Calculated properties

mBEEF run on MgAgAs-type ErNiSb, Si_Sb, on 1 of 8 sublattice sites (remark: doubtful: it includes the strain energy of another functional's geometry) finished: ΔE_sub = 1.4 eV
r2SCAN run on famatinite-type Cu3SbSe4, Rh_Sb, on 1 of 4 sublattice sites finished: ΔE_sub = 0.2 eV
PBEsol run on AuAg5In2 intermetallic in Pbam, orthorhombic, Cu_Ag (site 3 of 3), on 1 of 20 sublattice sites finished: ΔE_sub = 0.3 eV
HSE06 run on YRhZn4 intermetallic in F-43m, cubic, La_Y, on 1 of 4 sublattice sites (remark: doubtful: it includes the strain energy of another functional's geometry) finished: ΔE_sub = 0.7 eV
r2SCAN run on InSiTe3 in P-31m, trigonal, Rh_In, on 1 of 6 sublattice sites (remark: doubtful: it includes the strain energy of another functional's geometry) finished: ΔE_sub = 0.0 eV
BEEF-vdW run on Ni2AuSn4 intermetallic in R-3m, rhombohedral, Zn_Ni, on 1 of 8 sublattice sites (remark: doubtful) finished: ΔE_sub = 0.8 eV
r²SCAN+rVV10 run on Ni2AgIn in P-3m1, Ge substituting for In (6-fold site), 1 in 9 finished: ΔE_sub = -0.4 eV
r2SCAN run on L21 NbRu2Al, Ga_Al, on 1 of 8 sublattice sites finished: ΔE_sub = 0.6 eV
BEEF-vdW run on CsCdZn3As3 in Pmm2, Hg substituting for Zn (site 2 of 3), 1 in 12 finished: ΔE_sub = 0.9 eV
AM05 run on ecandrewsite (zinc metatitanate), Ir_Ti, on 1 of 8 sublattice sites (remark: doubtful: it includes the strain energy of another functional's geometry) finished: ΔE_sub = 8.0 eV
PBEsol run on monoclinic WO3 in P21/c, Mg substituting for W (site 1 of 2), 1 in 8 finished: ΔE_sub = 8.3 eV
r2SCAN run on Ba5Au2Ga intermetallic in Fmmm, orthorhombic, Cu_Au, on 1 of 8 sublattice sites (remark: doubtful: it includes the strain energy of another functional's geometry) finished: ΔE_sub = 1.7 eV
r2SCAN run on Cu2HgSiSe4 in Pmn21, Sn substituting for Si, 1 in 4 finished: ΔE_sub = 0.3 eV
HSE06 run on yttrium zirconium oxide Y2ZrO5 in C2/c, monoclinic, Cl_O (site 3 of 3), on 1 of 20 sublattice sites (remark: doubtful) finished: ΔE_sub = 4.3 eV
r2SCAN run on vanadium iron aluminum silicide VFe4AlSi2 in R-3m, rhombohedral, Ta_V, on 1 of 4 sublattice sites finished: ΔE_sub = 0.7 eV
HSE06 run on yttrium scandium indium nitride YSc4In3N8 in C2/m, monoclinic, O_N (next to 2 In, 2 Sc and 2 Y), on 1 of 16 sublattice sites finished: ΔE_sub = -2.2 eV